Simulation summary

At the r2SCAN+rVV10 level, a neutral Mg atom on Ga's site in hydrogen-covered GaN(000-1) (3/4 ML H, 1.05 nm² supercell) (remark: this method missed its lab check; may include the trapping of the dopant's carrier; the polar slab has an unscreened field) shows a segregation energy from the sixth atomic layer to the second atomic layer (negative if favourable) of -0.58 eV and a segregation energy from the sixth atomic layer to the fourth atomic layer (negative if favourable) of -0.24 eV.